First-principles data

crystal	space group	theory	result
SrYScTe$_4$	Pnma, no. 62	DFT (r2SCAN)	mean linear thermal expansion at 300 K in the full quasi-harmonic approximation by r2SCAN 14.1 10⁻⁶/K; share of the positive part of the expansion at 300 K that modes with a negative Grüneisen parameter cancel, by r2SCAN 0.00 %
tetragonal praseodymium orthovanadate	I4$_1$/amd, no. 141	DFT (r2SCAN)	mean linear thermal expansion at 300 K in the full quasi-harmonic approximation by r2SCAN 3.4 10⁻⁶/K; share of the positive part of the expansion at 300 K that modes with a negative Grüneisen parameter cancel, by r2SCAN 29 %
CuIn2PS2	I-4m2	r²SCAN+rVV10	mean linear thermal expansion at 300 K in the full quasi-harmonic approximation by r2SCAN 7.2 10⁻⁶/K; share of the positive part of the expansion at 300 K that modes with a negative Grüneisen parameter cancel, by r2SCAN 18 %; highest thermal expansion in any direction at 300 K by r2SCAN 7.9 10⁻⁶/K; lowest thermal expansion in any direction at 300 K by r2SCAN 4.8 10⁻⁶/K; thermal expansion along the least expanding axis at 300 K by r2SCAN with dispersion forces 4.8 10⁻⁶/K
Ti2Ge	P-62m	r²SCAN+rVV10	mean linear thermal expansion at 300 K in the full quasi-harmonic approximation by r2SCAN 8.4 10⁻⁶/K; share of the positive part of the expansion at 300 K that modes with a negative Grüneisen parameter cancel, by r2SCAN 0.00 %; product of Young's modulus and the square of r2SCAN's mean linear expansion at 300 K with dispersion forces 13.8 J/(m³ K²)